Q: What does HSE06 hybrid DFT give for YInCu2O4 in P2/m?
A: The calculated band gap is 2.6 eV.

Task: estimate the HSE06 hybrid DFT result for BaMg2P2 in I4/mmm.
Answer: calculated band gap 1.3 eV

Task: estimate the DFT (PBEsol) result for Na4AuIBrCl in P2/m.
Answer: calculated band gap 2.3 eV

Q: What does HSE06 hybrid DFT give for In5AlN6 in P3m1?
A: The calculated band gap is 1.0 eV.

Q: What does HSE06 hybrid DFT give for Ba2Bi2O2S3 in C2/m (-2.25% biaxial strain in the (100) plane)?
A: The calculated band gap is 2.4 eV.

Q: What does HSE06 hybrid DFT give for Mo3Si2 in P4/mbm?
A: The calculated band gap is 0.0 eV.

Q: What does GW (G0W0@HSE06) give for RbHO in Cmc21?
A: The calculated band gap is 6.7 eV.

Task: estimate the HSE06 hybrid DFT result for ZrAuIn in P-6m2.
Answer: calculated band gap 0.0 eV

Q: What does HSE03+SOC give for NaLu2NbO6 in R3?
A: The calculated band gap is 5.2 eV.

Task: estimate the HISS+SOC result for Mg2LaZn2 in I4/mmm (-3% biaxial strain in the (110) plane, other dimensions held).
Answer: calculated band gap 0.0 eV

Task: estimate the vdW-DF3-opt2 result for YTi2Ga4 in I4/mmm.
Answer: calculated band gap 0.0 eV

Q: What does HISS give for NbMo2 in P4/mmm?
A: The calculated band gap is 0.0 eV.